Calculated properties

monoclinic Ga<sub>2</sub>O<sub>3</sub>, Li on the Ga site (Li<sub>Ga</sub>), tetrahedrally coordinated Ga site, charge state -2, free-carrier scattering neglected, defect concentration 1 × 10²⁰ cm⁻³, directionally averaged; PBEsol (partly with r²SCAN force constants) + T-matrix and Boltzmann transport (remark: the same calculation in r2SCAN missed its lab check on dopants that give free carriers; the change in the bonds probably reaches beyond the atoms calculated); phonon thermal conductivity at room temperature with the defect's mass mismatch but unchanged force constants: 16.2 W/(m·K)
cubic diamond (C), O substitutional (O<sub>C</sub>), defect charge +1, spin moment 1 μ<sub>B</sub>, 1×10²⁰ defects per cm³, phonon-electron scattering not included; r²SCAN + T-matrix and Boltzmann transport (remark: this method missed its lab check on dopants that give free carriers; leaves out scattering by the defect's spin or reorientation); phonon thermal conductivity at room temperature with the defect's mass mismatch but unchanged force constants: 1990 W/(m·K); phonon thermal conductivity at room temperature with defect-induced force-constant changes but no mass difference: 912 W/(m·K)
β-SiC, Ni on the C site (Ni<sub>C</sub>), q = +2, Ni relaxed into a vacancy–Ni_i-like complex, phonon–electron scattering omitted, n<sub>def</sub> = 1 × 10^20 cm^-3; r²SCAN + T-matrix and Boltzmann transport (remark: this method missed its lab check on dopants that give free carriers; the defect's scattering is probably a little low; may not be converged in the phonon mesh); lattice thermal conductivity κ<sub>L</sub> at room temperature for a boundary mean free path of 20 nm: 26.6 W/(m·K); lattice thermal conductivity κ<sub>L</sub> at room temperature for a boundary mean free path of 100 nm: 50.7 W/(m·K); lattice thermal conductivity κ<sub>L</sub> at room temperature for a boundary mean free path of 1000 nm: 75.5 W/(m·K)
α-Al<sub>2</sub>O<sub>3</sub>, Rh on the Al site (Rh<sub>Al</sub>), neutral defect, directionally averaged; HSE06 (partly with r²SCAN force constants) + T-matrix and Boltzmann transport (remark: the same calculation in r2SCAN missed its lab check); phononic thermal conductivity at room temperature with 1 × 10¹⁷ defects per cubic centimeter: 37.3 W/(m·K); phonon thermal conductivity at room temperature and a defect density of 1 × 10¹⁸ cm⁻³: 37.2 W/(m·K); phonon contribution to the thermal conductivity at room temperature with 1 × 10¹⁹ defects per cm³: 36.3 W/(m·K); lattice contribution to the thermal conductivity at room temperature with 1 × 10²⁰ defects per cm³: 30.3 W/(m·K); lattice thermal conductivity κ<sub>L</sub> (300 K, 1e21 defects/cm³): 16.6 W/(m·K)
m-HfO<sub>2</sub>, As on the Hf site (As<sub>Hf</sub>), charge state -1, free-carrier scattering neglected, defect concentration 1×10²⁰ cm⁻³, lattice parameters a < b < c; PBEsol (partly with r²SCAN force constants) + T-matrix and Boltzmann transport (remark: the same calculation in r2SCAN missed its lab check on dopants that give free carriers; the defect's scattering is probably a little low; the host's anharmonic force constants fit less well than usual); lattice thermal conductivity κ<sub>lat</sub> in the [100] direction at room temperature: 11.9 W/(m·K); κ<sub>ph</sub> (∥ b, T = 300 K): 13.7 W/(m·K); lattice thermal conductivity perpendicular to the ab plane at room temperature: 10.3 W/(m·K)
c-BAs, Cu substitutional on B, charge -2, no free-carrier scattering, 1e20 defects/cm³; r²SCAN + T-matrix and Boltzmann transport (remark: this method missed its lab check on dopants that give free carriers); lattice thermal conductivity κ<sub>L</sub> at room temperature for a boundary mean free path of 20 nm: 18.2 W/(m·K); lattice thermal conductivity κ<sub>L</sub> at room temperature for a boundary mean free path of 100 nm: 46.7 W/(m·K); lattice thermal conductivity κ<sub>L</sub> at room temperature for a boundary mean free path of 1000 nm: 88.0 W/(m·K)
AlN, C on the N site (C<sub>N</sub>), direction-averaged, q = -1, n<sub>def</sub> = 1e20 cm⁻³, carrier-phonon scattering not included; r²SCAN + T-matrix and Boltzmann transport (remark: this method missed its lab check on dopants that give free carriers; the change in the bonds probably reaches beyond the atoms calculated); phonon thermal conductivity at room temperature with the defect's mass mismatch but unchanged force constants: 343 W/(m·K)
zinc-blende GeSi (F-43m), Se on Ge's site, ordered model, charge +2, no free-carrier scattering, 1e20 defects/cm³; PBEsol (partly with r²SCAN force constants) + T-matrix and Boltzmann transport (remark: the same calculation in r2SCAN missed its lab check on dopants that give free carriers; from a small supercell, whose images affect the defect strongly; the real, disordered material conducts heat much less well); lattice thermal conductivity κ<sub>L</sub> at room temperature for a boundary mean free path of 20 nm: 8.62 W/(m·K); lattice thermal conductivity κ<sub>L</sub> at room temperature for a boundary mean free path of 100 nm: 21.3 W/(m·K); lattice thermal conductivity κ<sub>L</sub> at room temperature for a boundary mean free path of 1000 nm: 46.8 W/(m·K)
MgO, N on the O site (N<sub>O</sub>), uncharged, spin moment 1 μ<sub>B</sub> per defect, 1e20 defects per cm³; HSE06 (partly with r²SCAN force constants) + T-matrix and Boltzmann transport (remark: the same calculation in r2SCAN missed its lab check; leaves out scattering by the defect's spin or reorientation; the change in the bonds probably reaches beyond the atoms calculated); phonon thermal conductivity at room temperature with the defect's mass mismatch but unchanged force constants: 54.8 W/(m·K); phonon thermal conductivity at room temperature with defect-induced force-constant changes but no mass difference: 46.0 W/(m·K)
ZnInGaO<sub>4</sub> (R3m), Fe on the Ga site (Fe<sub>Ga</sub>), ordered model, q = 0, 5 unpaired e⁻, orientational average; r²SCAN + T-matrix and Boltzmann transport (remark: this method missed its lab check; leaves out scattering by the defect's spin or reorientation; the real, disordered material conducts heat much less well); phononic thermal conductivity at room temperature with 1 × 10¹⁷ defects per cubic centimeter: 24.8 W/(m·K); phonon thermal conductivity at room temperature and a defect density of 1 × 10¹⁸ cm⁻³: 24.8 W/(m·K); phonon contribution to the thermal conductivity at room temperature with 1 × 10¹⁹ defects per cm³: 24.7 W/(m·K); lattice contribution to the thermal conductivity at room temperature with 1 × 10²⁰ defects per cm³: 24.6 W/(m·K); lattice thermal conductivity κ<sub>L</sub> (300 K, 1e21 defects/cm³): 23.3 W/(m·K)
Si, F substitutional (F<sub>Si</sub>), uncharged, 1 unpaired e⁻, fluorine relaxed to a quasi-interstitial position beside the vacated site; r²SCAN + T-matrix and Boltzmann transport (remark: this method missed its lab check; leaves out scattering by the defect's spin or reorientation; rough, as its spin state depends on the k-points; rough, as an atom is too loosely held to be harmonic); phononic thermal conductivity at room temperature with 1 × 10¹⁷ defects per cubic centimeter: 163 W/(m·K); phonon thermal conductivity at room temperature and a defect density of 1 × 10¹⁸ cm⁻³: 152 W/(m·K); phonon contribution to the thermal conductivity at room temperature with 1 × 10¹⁹ defects per cm³: 111 W/(m·K); lattice contribution to the thermal conductivity at room temperature with 1 × 10²⁰ defects per cm³: 48.0 W/(m·K)
cubic In<sub>2</sub>O<sub>3</sub>, As on the O site (As<sub>O</sub>), charge state +1, off-center As, free-carrier scattering neglected, defect concentration 1×10²⁰ cm⁻³; r²SCAN + T-matrix and Boltzmann transport (remark: this method missed its lab check on dopants that give free carriers; the defect's scattering is probably a little low); phonon thermal conductivity at room temperature with defect-induced force-constant changes but no mass difference: 10.1 W/(m·K)
BN (F-43m), As on the B site (As<sub>B</sub>), charge state +1, 1 unpaired electron, free-carrier scattering neglected; PBEsol (partly with r²SCAN force constants) + T-matrix and Boltzmann transport (remark: the same calculation in r2SCAN missed its lab check on dopants that give free carriers; the defect's scattering is probably a little low; leaves out scattering by the defect's spin or reorientation; from a small supercell, whose images affect the defect strongly); phononic thermal conductivity at room temperature with 1 × 10¹⁷ defects per cubic centimeter: 863 W/(m·K); phonon thermal conductivity at room temperature and a defect density of 1 × 10¹⁸ cm⁻³: 824 W/(m·K); phonon contribution to the thermal conductivity at room temperature with 1 × 10¹⁹ defects per cm³: 651 W/(m·K); lattice contribution to the thermal conductivity at room temperature with 1 × 10²⁰ defects per cm³: 312 W/(m·K); lattice thermal conductivity κ<sub>L</sub> (300 K, 1e21 defects/cm³): 93.4 W/(m·K)
GaAs, Cd on the Ga site (Cd<sub>Ga</sub>), N<sub>defect</sub> = 1e20 cm^-3, charge state -1, free-carrier scattering omitted; PBEsol (partly with r²SCAN force constants) + T-matrix and Boltzmann transport (remark: the same calculation in r2SCAN missed its lab check on dopants that give free carriers; the defect's scattering is probably a little low); lattice thermal conductivity κ<sub>L</sub> at room temperature for a boundary mean free path of 20 nm: 5.03 W/(m·K); lattice thermal conductivity κ<sub>L</sub> at room temperature for a boundary mean free path of 100 nm: 9.63 W/(m·K); lattice thermal conductivity κ<sub>L</sub> at room temperature for a boundary mean free path of 1000 nm: 16.4 W/(m·K)
Ge, Pb substitutional (Pb<sub>Ge</sub>), electrically neutral; PBEsol (partly with r²SCAN force constants) + T-matrix and Boltzmann transport (remark: the same calculation in r2SCAN missed its lab check; the host's gap nearly or wholly closes in this functional); phononic thermal conductivity at room temperature with 1 × 10¹⁷ defects per cubic centimeter: 49.8 W/(m·K); phonon thermal conductivity at room temperature and a defect density of 1 × 10¹⁸ cm⁻³: 48.9 W/(m·K); phonon contribution to the thermal conductivity at room temperature with 1 × 10¹⁹ defects per cm³: 44.2 W/(m·K); lattice contribution to the thermal conductivity at room temperature with 1 × 10²⁰ defects per cm³: 30.7 W/(m·K); lattice thermal conductivity κ<sub>L</sub> (300 K, 1e21 defects/cm³): 13.6 W/(m·K)
beta-Si<sub>3</sub>N<sub>4</sub>, Mg on the Si site (Mg<sub>Si</sub>), direction-averaged, q = -2, n<sub>def</sub> = 1e20 cm⁻³, carrier-phonon scattering not included; r²SCAN + T-matrix and Boltzmann transport (remark: this method missed its lab check on dopants that give free carriers; the defect's scattering is probably a little low; this method makes the pure crystal's conductivity far too high); phonon thermal conductivity at room temperature with defect-induced force-constant changes but no mass difference: 104 W/(m·K)